With HSE06, we obtain for As$_{\mathrm{S}}$ in galena (PbS) a minimum As–Pb interatomic distance in charge state -1 of 2.91 Å and a displacement of As from the lattice site in charge state -1 of 0.01 Å.